Computed values

- NaZr2AsTe2 [R-3m], (11-20) surface, 4.0 Å film: r2SCAN+SOC (remark: doubtful: the gap is so narrow that the bands may be crossed or inverted) calculated band-gap energy 0.07 eV
- monoclinic RhIrLa₆O₁₄ [C2/m]: PBEsol+SOC (remark: doubtful) net spin moment 0.00 μB per atom
- CsLi2Sb [Pmmn]: PET-MAD-S 1.6 (machine-learned potential) formation energy -0.70 eV/atom
- ScZrP2 [R-3m], (11-20) surface, 5.5 Å film: DFT (PBEsol) surface formation energy 1.80 J m⁻²
- Ba2AlBiO6 [Fm-3m]: DFT (PBEsol) mean atomic volume 13.3 Å^3/atom
- NpO2F2 [R-3m]: HSE06 hybrid DFT calculated band-gap energy 3.59 eV
- rhombohedral Pd₃S₂ [R32]: TM (remark: doubtful: it includes the strain energy of another functional's geometry) formation energy -0.20 eV/atom
- B2 rhodium aluminide [Pm-3m]: HSE06 hybrid DFT density of electronic states g(E) within roughly 0.4 eV on either side of the Fermi level 0.189 states/eV per atom